Calculated properties

* Al2SiTe (I-42d, tetragonal), neutral vacant Te site (VTe): r²SCAN+rVV10 with the RPA's correction formation energy of a neutral Te vacancy including the random phase approximation correction 4.04 eV